Calculated properties

BaLiAs [P6̄m2, no. 187]
functional: DD-r²SCANH with spin-orbit coupling
calculated E_gap: 1.5 eV

SnBa₃N [P4/mmm, no. 123]
functional: DFT-PBE
calculated E_gap: 0.0 eV

ZrSeS [P3m1, no. 156]
functional: DFT-r2SCAN
calculated E_gap: 1.0 eV
measured: ZrSeS (P-3m1): band gap 1.46 eV (single crystal, n-type, approximate)

HgAg₂SiSe₄ [I4̄2m, no. 121]
functional: HSE06+D3
calculated E_gap: 1.0 eV

NaCuAl2O4 [P-3m1]
functional: DFT-r2SCAN
calculated E_gap: 2.7 eV

LiCl·H₂O [Pmm2, no. 25]
functional: DFT-HSE06
calculated E_gap: 6.2 eV

PtNiCs₄As₄ [C2/m, no. 12]
functional: DFT-HSE06
calculated E_gap: 1.5 eV

ordered Mg₁.₅Zn₁.₅N₂ [I2₁3, no. 199]
functional: DFT-HSE06
calculated E_gap: 1.9 eV

BiUPo [I4/mmm, no. 139]
functional: r²SCAN+rVV10
calculated E_gap: 0.0 eV

barium ditelluride [I4/mcm, no. 140]
functional: DFT-HSE06
calculated E_gap: 1.1 eV

HfCdTeO₆ [R3, no. 146]
functional: DFT-HSE06
calculated E_gap: 4.1 eV

Hf3TeSe2S3 [Cm]
functional: DFT-HSE06
calculated E_gap: 1.2 eV

PtBe₂Cs₂Se₄ [Cmc2₁, no. 36]
functional: r²SCAN+rVV10
calculated E_gap: 1.7 eV

Al₂SrSiN₄ [Pc, no. 7]
functional: DFT-HSE06
calculated E_gap: 3.0 eV

CdPdF6 [R-3]
functional: DFT-HSE06
calculated E_gap: 4.1 eV

Ga₂NiY₅ [Fmmm, no. 69]
functional: DFT-r2SCAN
calculated E_gap: 0.0 eV